At the HSE06 hybrid DFT level, Pt substituting for Pd (12-fold site) in Pd5AgSi (P4/mmm) (1 in 20) shows a substitutional energy of 0.29 eV.
According to r2SCAN meta-GGA, Rh4BaSO7 (Cm) (mid pair) (remark: doubtful: the cells may differ in a second way, such as a distortion that only some of them made, so their differences needn't come from the stated change) has a shortest S···S pair distance d_min of 3.333 Å.
According to r2SCAN+D3(BJ), La2PdCuGe2 (P-6m2) has a DOS within ~0.4 eV of EF of 0.587 states/eV per atom.
According to r2SCAN meta-GGA, a zirconium dopant on a titanium site (Zr(Ti)) in VTi (P4/nmm) (on 1 of 16 sublattice sites) has a substitutional energy of 0.20 eV.
According to MACE-MPA-0 (machine-learned potential), Zn5Mg3S3O2SeTe2 (Pmm2) has a Hill-averaged shear modulus GH of 17.95 GPa, a VRH-averaged elastic modulus E of 48.65 GPa, a highest phonon frequency at q = 0 for the cell used in the calculation of 397.9 1/cm, a νH of 0.355, a longitudinal wave velocity of the polycrystalline aggregate of 4.326 km/s and a polycrystalline transverse sound velocity of 2.050 km/s.
At the HSE06 hybrid DFT level, Mg6Ga5Al (Immm) shows a DOS within ~0.4 eV of EF of 0.301 states/eV per atom.
According to PET-OMat-S (machine-learned potential), Ni2Ti3 (P4/mmm) has an elastic constant C44 of 56.55 GPa, a νH of 0.371, a longitudinal wave velocity of the polycrystalline aggregate of 5.578 km/s, a polycrystalline transverse sound velocity of 2.524 km/s and a ΘD (elastic) of 349.4 K.
At the r2SCAN+SOC level, the (001) surface of Ti2W2C3 (C2/m) (10.3 Å film) shows a work function φ of 4.09 eV.
According to EV93, a platinum dopant on a rhodium site (Pt(Rh)) in Cu2NiRh (I-4m2) (on 1 of 8 sublattice sites) has a DOS within ~0.4 eV of EF of 1.024 states/eV per atom, an electron spin polarization in an energy window around EF of -36.94 %, a total spin moment per cell of 8.899 Bohr magnetons and a maximum site-projected spin moment of 0.624 Bohr magnetons.
According to r2SCAN meta-GGA, AlGa3Ti2O10 (Cm) has a mixing enthalpy with respect to Cmcm Al2TiO5 and Cmcm Ga2TiO5 of 4.124 meV atom⁻¹.
At the r2SCAN+rVV10 level, 2H-MoTe2 shows a calculated maximum gap around the Fermi energy of 0.866 eV and a calculated highest occupied to lowest unoccupied eigenvalue gap of 0.866 eV. Experiment gives it a band gap of 1.0 eV (single crystal, resistivity versus temperature).
At the HISS level, Y4Ru3Ni (I4/mmm) shows a calculated VBM–CBM gap of 0.00 eV.
According to r2SCAN meta-GGA, CoRu4 (R-3m) has a calculated VBM–CBM gap of 0.00 eV.
According to PET-MAD-S 1.6 (machine-learned potential), In5N2AsSb2 (Cm) (remark: without LO-TO splitting) has a highest phonon wavenumber at q = 0 (without LO–TO splitting) of 506 1/cm.
At the r2SCAN meta-GGA level, a nitrogen dopant on an oxygen site (N(O)) in LiH2OCl (Pmma) (on 1 of 8 sublattice sites) shows a total spin moment per cell of 1 Bohr magnetons.
According to PET-MAD-S 1.6 (machine-learned potential), GaAl3Hg2Se4 (Cm) has an average volume per atom of 27.8 Å³/atom.